DFT results

Calculations on monoclinic AgSb2O6 (C2/m) with HSE yield a computed Eg^dir of 1.83 eV.